First-principles data

Q: What does r²SCAN give for the (001) surface of Sr₃MoN₄ (space group C2/c, #15) (terminated by Sr over N)?
A: The filled surface states above valence top is 0.15 eV, the empty surface states below conduction bottom is 0.13 eV and the tensile surface stress averaged over directions is 1.0 N/m.